Computed values

Within r2SCAN, a Zn atom (bonded to 4 O; 3.10 Å from the defect) at an O vacancy holding two H (charge +2; as one H on metal and a hydroxyl; the missing O was bonded to 2 Ga and 1 Zn; nearest metals Ga at 1.8 Å, Zn at 2.0 Å, Ga at 2.7 Å, Zn at 3.1 Å and Zn at 3.6 Å) in low-density amorphous InGaZnO4 (5.24 g/cm³) (remark: not checked against measurements; a learned potential made the glass; without the cell's charged background, about 0.2 eV higher per unit of positive charge; with the core hole its sign may differ) is found to have a Zn 1s BE shift (initial state only) vs. mean Zn BE of the defect-free film of 0.33 eV and a Zn 1s binding energy shift in the initial-state approximation, relative to the same atom without the defect of 0.15 eV.
A Zn atom (bonded to 5 O; 2.90 Å from the defect) at an O vacancy holding one H (charge +1; as H on metal; the missing O was bonded to 3 In and 1 Zn; nearest metals In at 2.0 Å, In at 2.4 Å, In at 2.5 Å, Zn at 2.9 Å and In at 3.4 Å) in amorphous In-Ga-Zn oxide (In:Ga:Zn = 5:1:3) was studied in r2SCAN (remark: not checked against measurements; a learned potential made the glass; the structure isn't a minimum in HSE06; without the cell's charged background, about 0.2 eV higher per unit of positive charge; with the core hole its sign may differ), where its Zn 1s BE shift (initial state only) vs. mean Zn BE of the defect-free film equals -0.03 eV and its Zn 1s binding energy shift in the initial-state approximation, relative to the same atom without the defect equals 0.18 eV.
Within r2SCAN, a Zn atom (bonded to 4 O; 3.49 Å from the defect) at interstitial H (charge +1; as a hydroxyl; nearest metals Ga at 2.4 Å, Ga at 2.4 Å, Ga at 2.7 Å, Ga at 2.8 Å and Ga at 3.2 Å) in non-crystalline In–Ga–Zn oxide with [In]:[Ga]:[Zn] = 1:2:1 (remark: not checked against measurements; a learned potential made the glass; includes a lasting rearrangement of the glass; without the cell's charged background, about 0.2 eV higher per unit of positive charge; with the core hole its sign may differ) is found to have a Zn 1s BE shift (initial state only) vs. mean Zn BE of the defect-free film of 0.24 eV and a Zn 1s binding energy shift in the initial-state approximation, relative to the same atom without the defect of -0.10 eV.
A Zn atom (with a share of the trapped electrons; neighbours O at 1.95, 2.00 and 2.02 Å; nearest metal Zn at 2.62 Å; 1.8 Å from the defect) at an O vacancy (charge 0; the missing O was bonded to 4 Zn; nearest metals Zn at 1.6 Å, Zn at 1.7 Å, Zn at 1.8 Å, Zn at 1.9 Å and Zn at 2.7 Å) in non-crystalline In–Ga–Zn oxide with [In]:[Ga]:[Zn] = 1:3:6 was studied in r2SCAN (remark: not checked against measurements; a learned potential made the glass; with the core hole its sign may differ), where its Zn 1s BE shift (initial state only) vs. mean Zn BE of the defect-free film equals 0.99 eV and its Zn 1s binding energy shift in the initial-state approximation, relative to the same atom without the defect equals 0.95 eV.
Within r2SCAN, a Zn atom (bonded to 4 O; 2.45 Å from the defect) at interstitial H (charge -1; as a hydroxyl; nearest metals Zn at 2.5 Å, In at 2.5 Å, In at 2.5 Å, In at 2.7 Å and Zn at 2.9 Å) in non-crystalline In–Ga–Zn oxide with [In]:[Ga]:[Zn] = 4:2:3 (remark: not checked against measurements; a learned potential made the glass; it may ionize in a larger cell; metals trap two of the electrons, and in HSE06 such forms are almost never as stable as charge +1; without the cell's charged background, about 0.2 eV higher per unit of positive charge; with the core hole its sign may differ) is found to have a Zn 1s BE shift (initial state only) vs. mean Zn BE of the defect-free film of 0.04 eV and a Zn 1s binding energy shift in the initial-state approximation, relative to the same atom without the defect of -0.18 eV.
A Zn atom (bonded to 4 O; 3.71 Å from the defect) at an O vacancy holding one H (charge +1; as H on metal; the missing O was bonded to 4 Zn; nearest metals Zn at 1.7 Å, Zn at 2.0 Å, Zn at 2.4 Å, Zn at 2.6 Å and Zn at 3.4 Å) in amorphous oxide of In and Zn in the atomic ratio 1:3 was studied in r2SCAN (remark: not checked against measurements; a learned potential made the glass; includes a lasting rearrangement of the glass; without the cell's charged background, about 0.2 eV higher per unit of positive charge; with the core hole its sign may differ), where its Zn 1s BE shift (initial state only) vs. mean Zn BE of the defect-free film equals 0.28 eV and its Zn 1s binding energy shift in the initial-state approximation, relative to the same atom without the defect equals -0.03 eV.
Within r2SCAN, a Zn atom (bonded to 4 O; 2.69 Å from the defect) at interstitial H (charge -1; as a hydroxyl; nearest metals In at 2.5 Å, Zn at 2.5 Å, In at 2.6 Å, In at 2.6 Å and Zn at 2.7 Å) in non-crystalline In–Ga–Zn oxide with [In]:[Ga]:[Zn] = 2:1:1 (remark: not checked against measurements; a learned potential made the glass; metals trap two of the electrons, and in HSE06 such forms are almost never as stable as charge +1; without the cell's charged background, about 0.2 eV higher per unit of positive charge; with the core hole its sign may differ) is found to have a Zn 1s BE shift (initial state only) vs. mean Zn BE of the defect-free film of 0.56 eV and a Zn 1s binding energy shift in the initial-state approximation, relative to the same atom without the defect of 0.15 eV.
Within r2SCAN, a Zn atom (bonded to 4 O; 3.66 Å from the defect) at an O vacancy (charge +2; the missing O was bonded to 2 Ga and 1 Zn; nearest metals Zn at 2.7 Å, Ga at 2.7 Å, Ga at 3.1 Å, Zn at 3.7 Å and Ga at 3.8 Å) in amorphous oxide of Ga and Zn in the atomic ratio 1:1 (remark: not checked against measurements; a learned potential made the glass; without the cell's charged background, about 0.2 eV higher per unit of positive charge; with the core hole its sign may differ) is found to have a Zn 1s BE shift (initial state only) vs. mean Zn BE of the defect-free film of 0.12 eV and a Zn 1s binding energy shift in the initial-state approximation, relative to the same atom without the defect of -0.06 eV.